Calculated properties

* (010)-oriented In5N2P3 surface (space group Cm), 5.8-Å-thick slab: DFT (r2SCAN) EA 4.3 eV
* ordered YAs0.2Sb0.8 (space group I4/mmm): SevenNet-0 (machine-learned potential) elastic tensor component C44 13.41 GPa, Poisson's ratio (Hill) 0.336, longitudinal wave speed cL in a polycrystal 4.013 km s⁻¹, vt (polycrystal) 1.995 km s⁻¹, elastic Debye temperature θD 216.9 K
* Mn3FeAl4 (space group P4/mmm), Co_Fe defect, on 1 of 4 sublattice sites: DFT (r2SCAN) (remark: doubtful: the cell isn't fully relaxed) density of states within about 0.4 eV of the Fermi energy 0.523 states/eV per atom, near-EF spin polarization -36.82 %, total spin moment ms of the cell 34.54 Bohr magnetons, largest local magnetic moment (spin contribution) 2.936 Bohr magnetons
* Fe2PtPd (space group P2/m), Zn substituting for Pt, 1 in 8: HSE03 density of states within about 0.4 eV of the Fermi energy 0.411 states/eV per atom, near-EF spin polarization -55.08 %, total spin moment ms of the cell 57.01 Bohr magnetons, largest local magnetic moment (spin contribution) 3.450 Bohr magnetons
* Cd3HgSeTe3 (space group Cm): hybrid DFT (HSE06) calculated Eg (direct) 0.794 eV
* CaHf2Ir2 (space group I4/mmm): hybrid DFT (HSE06) density of states within about 0.2 eV of the Fermi energy 0.545 states/eV per atom
* BaAgCuSb2 (space group P4/nmm): PET-OMat-S (machine-learned potential) E_form -0.5 eV/atom
* Ir (space group C2/m): DFT (PBEsol) density of states within about 0.4 eV of the Fermi energy 1.027 states/eV per atom